Computed values

An O atom (bonded to 1 In and 2 Ga; 3.52 Å from the defect) at an O vacancy holding one H (charge +1; as H on metal; the missing O was bonded to 1 In and 2 Ga; nearest metals Ga at 2.0 Å, In at 2.1 Å, Ga at 2.2 Å, Ga at 3.1 Å and In at 3.6 Å) in In-Ga-Zn oxide (amorphous, 1:4:1 metal atomic ratio) was studied in LAK on r²SCAN geometries (remark: such values missed their lab check; a learned potential made the glass), where its quadrupole coupling C_Q of ¹⁷O equals 4.66 MHz.